| Compound | Case | Theory | Shortest bond from adsorbate Al to surface Al [Å] | Shortest bond from adsorbate Al to surface Ru [Å] | Shortest bond from adsorbate C to surface Al [Å] | Shortest bond from adsorbate H to surface Al [Å] | Longest Al-C bond length within the adsorbate [Å] | Al-H bond length within the adsorbate [Å] |
|---|---|---|---|---|---|---|---|---|
| AlH(CH3)2 adsorbed on Al-terminated RuAl(100) precovered with 1.9 dmbd per nm² | 1.61 nm² cell, dmbd: 2,3-dimethylbutadiene | rev-vdW-DF2 | 2.59 | 2.68 | 2.34 | 1.76 | 2.07 | 1.72 |